Simulation summary

1. cubic Cu(111)/rhombohedral NaLuS₂(0001) Schottky contact: r²SCAN+rVV10 with HSE06 band edges (remark: this method failed a lab check: a barrier's change between two metals on one substrate) φBn 2.80 eV, φBp 0.451 eV
2. hexagonal Mg(0001)/tetragonal Ca₄Bi₂O(001) Schottky contact: r²SCAN+rVV10 with HSE06 band edges (remark: this method failed a lab check: a barrier's change between two metals on one substrate) φBn 0.452 eV, φBp 0.471 eV